{"formula": "Ni3C", "sg": "P6_322", "case": "+0.75% (10-10) biaxial strain", "xc": "PET-MAD-S 1.6 (machine-learned potential)", "volume per atom [A^3/atom]": 9.6}
{"formula": "C4H6Cl10Ge4", "sg": "P-1", "xc": "rVV10", "hole conductivity effective mass (directional harmonic mean) [m_0]": 1.604}